cubic TaN(100) on a HfSiO4(110) substrate was studied in r2SCAN+rVV10 (remark: this method failed a lab check: work of separation), where its work of separation per unit area equals 1.48 J/m2.